First-principles data

When NbO₆Pb₂Sc (Amm2) (+1% biaxial strain parallel to (100)) is calculated with PBE, the strain energy is 0.859 meV/atom and the average in-plane stress (σ_xx + σ_yy)/2 (tensile > 0) is 1.196 GPa.
We ran PET-OMat-S (machine-learned potential) on Ni₃Ru₃TiW (Pmm2) (+4.5% biaxial (100) strain at constant perpendicular cell length) and found that its strain energy is 74.10 meV/atom and its average in-plane stress (σ_xx + σ_yy)/2 (tensile > 0) is 18.08 GPa.
When Ge₂Si₄W₃ (C2/m) (shear strain of +1.5% between the [001] and [010] directions) is calculated with SevenNet-0 (machine-learned potential), the strain energy is 0.464 meV/atom and the shear stress is 0.701 GPa.
When Fe3C (Pnma) (+0.75% biaxial strain in the (100) plane) is calculated with MACE-MPA-0 (machine-learned potential), the strain energy is 1.201 meV/atom and the average in-plane stress (σ_xx + σ_yy)/2 (tensile > 0) is 2.724 GPa.
We ran PET-MAD-S 1.6 (machine-learned potential) on a two-dimensional (2D) nanosheet of O₆ReW (under an in-plane biaxial strain of +1.2%) and found that its strain energy is 4.674 meV/atom and its mean normal membrane stress (tension positive) is 3.549 N/m.
When SnSi4C5 (Imm2) (-4.5% biaxial strain in the (001) plane, other dimensions held) is calculated with PBE (remark: doubtful), the strain energy is 73.75 meV/atom.
We ran PBEsol on LiMg14BiO16 (P4/mmm) (-1% biaxial strain in the (001) plane) and found that its strain energy is 2.135 meV/atom and its average in-plane stress (σ_xx + σ_yy)/2 (tensile > 0) is -3.232 GPa.
We ran PBEsol on wurtzite GaP (P63mc) (+4.5% biaxial strain in the (11-20) plane, other dimensions held) and found that its strain energy is 47.09 meV/atom and its average in-plane stress (σ_xx + σ_yy)/2 (tensile > 0) is 7.752 GPa.
When HfO₆Si₂ (C222) (-0.8% biaxial strain parallel to (100)) is calculated with WC, the strain energy is 0.936 meV/atom and the average in-plane stress (σ_xx + σ_yy)/2 (tensile > 0) is -1.094 GPa.
We ran PET-OMat-S (machine-learned potential) on LiMg₂ (P6₃/mmc) (+2% uniaxial strain parallel to [0001]) and found that its strain energy is 1.469 meV/atom and its axial stress under uniaxial loading (tensile positive) is 1.066 GPa.
We ran GFN1-xTB (tight binding) on BN (Fmm2) (-1.2% biaxial strain in the (010) plane) and found that its strain energy is 9.275 meV/atom and its average in-plane stress (σ_xx + σ_yy)/2 (tensile > 0) is -13.73 GPa.
We ran CHGNet 0.3.0 (machine-learned potential) on Co₂Mn₃O₅ (R-3m) (-0.75% biaxial strain parallel to (11-20)) and found that its strain energy is 0.571 meV/atom and its average in-plane stress (σ_xx + σ_yy)/2 (tensile > 0) is -1.064 GPa.
We ran PET-OMat-S+D3(BJ) (machine-learned potential) on GaIn₃S₂Se₂ (P3m1) (-3% biaxial strain parallel to (0001)) and found that its strain energy is 13.97 meV/atom and its average in-plane stress (σ_xx + σ_yy)/2 (tensile > 0) is -2.940 GPa.
We ran r2SCAN+D3(BJ) on CdMgO₆Sn₂ (R3) (-2.4% biaxial strain parallel to (11-20)) (remark: doubtful: it includes the strain energy of another functional's geometry) and found that its strain energy is -3.729 meV/atom.
We ran LDA on InGaSb2 (P3m1) (-1.2% biaxial strain in the (10-10) plane) and found that its strain energy is 2.851 meV/atom and its average in-plane stress (σ_xx + σ_yy)/2 (tensile > 0) is -1.260 GPa.
We ran PET-OMAD-S+D3(BJ) (machine-learned potential) on GeHf₂O₈Sn (Immm) (+1% biaxial (100) strain at constant perpendicular cell length) and found that its strain energy is 3.160 meV/atom and its average in-plane stress (σ_xx + σ_yy)/2 (tensile > 0) is 4.330 GPa.
When ordered Ta₀.₈Nb₀.₂C (R-3m) (-2% uniaxial strain parallel to [0001]) is calculated with SevenNet-0 (machine-learned potential), the strain energy is 3.510 meV/atom and the axial stress under uniaxial loading (tensile positive) is -4.915 GPa.
When Hf5CN4 (R-3m) (-1.6% biaxial strain in the (0001) plane) is calculated with PET-MAD-S 1.6 (machine-learned potential), the strain energy is 7.562 meV/atom and the average in-plane stress (σ_xx + σ_yy)/2 (tensile > 0) is -6.535 GPa.
When a two-dimensional (2D) nanosheet of CuTe (under an in-plane biaxial strain of +3%) is calculated with PET-OMat-S (machine-learned potential), the strain energy is 15.50 meV/atom and the mean normal membrane stress (tension positive) is 2.266 N/m.
When Ge₂SSe₃Sn₂ (R-3m) (+2.4% biaxial strain parallel to (0001)) is calculated with PBE, the strain energy is 7.634 meV/atom and the average in-plane stress (σ_xx + σ_yy)/2 (tensile > 0) is 2.015 GPa.
When Rh₃W (P6₃/mmc) (+2% biaxial strain parallel to (0001)) is calculated with SevenNet-l3i5 (machine-learned potential), the strain energy is 14.34 meV/atom and the average in-plane stress (σ_xx + σ_yy)/2 (tensile > 0) is 7.506 GPa.
We ran PBE+D3(BJ) on LaAgOS (P3m1) (+4.5% shear strain between [1-100] and [0001]) and found that its strain energy is 0.879 meV/atom and its shear stress is 0.282 GPa.
When Al₂InN₆Sc₃ (Cm) (-0.75% biaxial strain parallel to (001)) is calculated with PBEsol, the strain energy is 1.901 meV/atom and the average in-plane stress (σ_xx + σ_yy)/2 (tensile > 0) is -3.920 GPa.
We ran MACE-MPA-0 (machine-learned potential) on ordered Hf₀.₅Ti₀.₅Ge (Pmma) (+1.5% biaxial strain parallel to (001)) (remark: doubtful) and found that its strain energy is 6.268 meV/atom and its average in-plane stress (σ_xx + σ_yy)/2 (tensile > 0) is 3.601 GPa.
When AlN₆Sc₅ (C2/m) (-1% uniaxial strain parallel to [100]) is calculated with SevenNet-0+D3(BJ) (machine-learned potential), the strain energy is 1.039 meV/atom and the axial stress under uniaxial loading (tensile positive) is -3.117 GPa.
We ran LDA on AlB₅N₆ (Cm) (-2.4% biaxial strain parallel to (100)) and found that its strain energy is 20.48 meV/atom and its average in-plane stress (σ_xx + σ_yy)/2 (tensile > 0) is -21.56 GPa.
When BiSbSe₃ (Pnma) (-2% uniaxial strain parallel to [010]) is calculated with PBE+D3(BJ), the strain energy is 2.217 meV/atom and the axial stress under uniaxial loading (tensile positive) is -1.327 GPa.
When SSeTe₂Zr₂ (P3m1) (-2% uniaxial strain parallel to [1-100]) is calculated with PBE+D3(BJ), the strain energy is 2.245 meV/atom and the axial stress under uniaxial loading (tensile positive) is -1.147 GPa.
We ran revPBE+D3(BJ) on ordered Ge₀.₅Sn₂.₅N₄ (Pm) (+3% biaxial strain parallel to (001)) (remark: doubtful: it includes the strain energy of another functional's geometry) and found that its strain energy is 22.21 meV/atom.
We ran WC on a sheet of PbBi2Se4 (+3% uniaxial strain in its plane, at right angles to a shortest lattice vector, other dimensions held) and found that its strain energy is 5.281 meV/atom and its uniaxial stress as force per unit width (positive for tension) is 2.549 N/m.
When MnTe₂Zn (R-3m) ([0001] axis strained by +2.4%, remaining dimensions unchanged) is calculated with CHGNet 0.3.0 (machine-learned potential), the strain energy is 1.740 meV/atom and the axial stress under uniaxial loading (tensile positive) is 0.911 GPa.
We ran MACE-MPA-0 (machine-learned potential) on CrAlB3 (Cm) (-2% biaxial strain in the (001) plane) and found that its strain energy is 11.22 meV/atom and its average in-plane stress (σ_xx + σ_yy)/2 (tensile > 0) is -10.42 GPa.